* bare wurtzite ZnO(10-10) surface, surface O atom (bonded to 3 Zn, and to Al of the adsorbate; 0.1 Å above the adsorbate-free surface's top heavy atom; one of 2 alike) beside the adsorbed product of the step AlMe3 → AlMe2* + Me*, coverage = 0.75/nm2: r²SCAN+rVV10 (remark: the product may have lower forms) shortest bond length O-Zn 1.99 Å, longest bond length O-Zn 2.16 Å, bond length O-Al (to the adsorbate) 1.84 Å